Simulation summary

The reaction GeCl4 → GeCl3* + Cl* on amorphous HfO2 surface bearing 6.7 OH groups per nm² (1.19 nm² periodic slab, gas held at 10 Pa) was studied in transition-state theory on rev-vdW-DF2//r²SCAN+rVV10 (remark: this method missed its lab check on sticking probabilities; a higher saddle may lie on the way; a lower path may exist; one patch of a glass that a learned potential made; with estimated vibrations), where its log k (base 10, k in s⁻¹) for the surface reaction from the adsorbed state at 250 °C equals 6.8. The reaction Ge-H* + Ru(EtCp)2 → Ge-Ru(EtCp)* + EtCpH (Ru(EtCp)2 = bis(ethylcyclopentadienyl)ruthenium) on dimerized Ge(100)-(2×1) surface saturated with one H atom per dimer atom (1.28 nm² periodic slab, gas held at 10 Pa) was studied in transition-state theory on optB88-vdW//r²SCAN+rVV10 (remark: r2SCAN+rVV10 missed its lab check on sticking probabilities; a lower path may exist; with estimated vibrations), where its log k (base 10, k in s⁻¹) for the surface reaction from the adsorbed state at 250 °C equals -0.7. Within transition-state theory on optB88-vdW//r²SCAN+rVV10, the reaction Ru(tmm)(CO)3 → Ru(tmm)(CO)2* + CO* (Ru(tmm)(CO)3 = tricarbonyl(trimethylenemethane)ruthenium) at a full inhibitor layer of (3-aminopropyl)triethoxysilane (bound by APTES → SiC9H22NO3* + ½ H2; 1.3 per nm²) on clean (0001) surface of ruthenium (1.57 nm² periodic slab, gas held at 10 Pa) (remark: not checked against measurements; from a constrained structure, not a true saddle; the inhibitors move aside, over an unknown barrier; the rate leaves out the wait in a deeper state, so may be far too fast; the top may be a constrained point on the way into the layer; with estimated vibrations) is found to have a log k (base 10, k in s⁻¹) for the surface reaction from the adsorbed state at 250 °C of 7.1. The reaction O-[C10H23Si]* + Hf(NMe2)4 → O-Hf(NMe2)3* + [C10H23Si]NMe2 (Hf(NMe2)4 = tetrakis(dimethylamido)hafnium) at a full inhibitor layer of (dimethylamino)dimethyl(octyl)silane (bound by SiMe2(nOct)(NMe2) + H* → SiC10H23* + C2H7N; 2.8 per nm²) on amorphous SiO2 with 4.1 OH per nm² (1.45 nm² cell, gas at 10 Pa) was studied in transition-state theory on ωB97M-V//r²SCAN+rVV10 (remark: not checked against measurements; one patch of a glass that a learned potential made; the slab has a lower form; with estimated vibrations), where its log k (base 10, k in s⁻¹) for the surface reaction from the adsorbed state at 250 °C equals -15.2. The reaction MoO2Cl2 → MoO2Cl* + Cl* at a full inhibitor layer of isopropanol (bound by iPrOH → C3H7O* + ½ H2; 5.0 per nm²) on bare TiN(100) surface (1.78 nm² periodic slab, gas held at 10 Pa) was studied in transition-state theory on optB88-vdW//r²SCAN+rVV10 (remark: not checked against measurements; from a constrained structure, not a true saddle; its electronic state is in doubt; the adsorbed precursor is ionized, so this holds only at about one per cell; the top may be a constrained point on the way into the layer; with estimated vibrations), where its log k (base 10, k in s⁻¹) for the surface reaction from the adsorbed state at 400 °C equals 3.8. The reaction O-[C5H10F3Si]* + MoO2Cl2 → O-MoO2Cl* + [C5H10F3Si]Cl at a full inhibitor layer of (dimethylamino)dimethyl(3,3,3-trifluoropropyl)silane (bound by SiMe2(C2H4CF3)(NMe2) + H* → SiC5H10F3* + C2H7N; 1.8 per nm²), less one molecule per cell, on amorphous Al2O3 surface bearing 7.2 OH groups per nm² (1.11 nm² periodic slab, gas held at 10 Pa) was studied in transition-state theory on optB88-vdW//r²SCAN+rVV10 (remark: not checked against measurements; one patch of a glass that a learned potential made; the slab has a lower form; with estimated vibrations), where its log k (base 10, k in s⁻¹) for the surface reaction from the adsorbed state at 400 °C equals 0.7. Within transition-state theory on ωB97M-V//r²SCAN+rVV10, the reaction MoH(C5H5)2* + H2 → MoH2(C5H5)* + CpH on amorphous Ta2O5 surface with an OH density of 4.7 nm⁻² and chemisorbed O-MoH(C5H5)2* formed when MoCp2H2 reacts at O-H* and releases H2 (1.27 nm² periodic slab, gas held at 10 Pa) (remark: not checked against measurements; one patch of a glass that a learned potential made; the precursor's own reaction is doubtful; the slab has a lower form) is found to have a log k (base 10, k in s⁻¹) for the surface reaction from the adsorbed state at 250 °C of -12.4. Within transition-state theory on HSE06-D3(BJ)//r²SCAN+rVV10, the reaction Ru(dmbd)(CO)2* + H2 → RuH(CO)2(dmbd·H)* on amorphous MoO3 with 4.1 OH per nm² (a model of molybdenum's native oxide), carrying the product of Ru(dmbd)(CO)3 → Ru(dmbd)(CO)2* + CO (1.46 nm² cell, gas at 10 Pa) (remark: not checked against measurements; from a constrained structure, not a true saddle; its electronic state is in doubt; one patch of a glass that a learned potential made; the precursor's own reaction is doubtful; with estimated vibrations) is found to have a log k (base 10, k in s⁻¹) for the surface reaction from the adsorbed state at 250 °C of 6.3.